Q: What does PET-OMAD-S+D3(BJ) (machine-learned potential) give for O1-NiO₂ (+1.5% biaxial strain in the (0001) plane, other dimensions held)?
A: The lowest optical phonon at the zone centre (negative if imaginary) is 468.4 cm⁻¹.

Task: estimate the MACE-MPA-0 (machine-learned potential) result for Ba₂SrTi₃O₉ (space group P3m1).
Answer: lowest optical phonon at the zone centre (negative if imaginary) 92.72 cm⁻¹

Q: What does PET-OMat-S (machine-learned potential) give for TiHf₂VO₈ (space group Pmmm)?
A: The lowest optical phonon at the zone centre (negative if imaginary) is -192.3 cm⁻¹.

Task: estimate the GGA-PBE result for BiVO₄ (space group Cmmm).
Answer: lowest optical phonon at the zone centre (negative if imaginary) -423.7 cm⁻¹

Task: estimate the EAM (force field) result for W2Ni (space group Fm-3m).
Answer: lowest optical phonon at the zone centre (negative if imaginary) 150.5 cm⁻¹

Task: estimate the PET-OMat-S (machine-learned potential) result for TiAl (space group P6̄m2).
Answer: lowest optical phonon at the zone centre (negative if imaginary) 198.0 cm⁻¹

Q: What does PET-OMAD-S (machine-learned potential) give for 2H-Si₀.₅Ge₀.₅ (+1.2% uniaxial strain along [11-20])?
A: The lowest optical phonon at the zone centre (negative if imaginary) is 68.49 cm⁻¹.

Task: estimate the PBE+D3(BJ) result for trigonal Te (space group P3₁21) (at 1.5 GPa).
Answer: lowest optical phonon at the zone centre (negative if imaginary) 82.54 cm⁻¹

Q: What does GGA-PBE give for TlBiTe2 (space group R-3m)?
A: The lowest optical phonon at the zone centre (negative if imaginary) is 39.56 cm⁻¹.

Q: What does GGA-PBEsol give for YAl₃Ga₂N₆ (space group P3m1) (-2.4% biaxial strain in the (0001) plane)?
A: The lowest optical phonon at the zone centre (negative if imaginary) is 72.16 cm⁻¹.

Q: What does GGA-PBEsol give for NbW (space group Cmmm) (+0.75% uniaxial strain along [010])?
A: The lowest optical phonon at the zone centre (negative if imaginary) is 171.0 cm⁻¹.

Task: estimate the r²SCAN result for Pd3Al (space group Pm-3m) (on the lattice of Ni3Al).
Answer: lowest optical phonon at the zone centre (negative if imaginary) 223.2 cm⁻¹